Calculated properties

* Y2SnTe4 [P4/mmm]: r2SCAN+rVV10 net moment 0.00 μB per atom
* HfTa₁₃C₇ [P3, No. 143]: r2SCAN net moment 0.00 μB per atom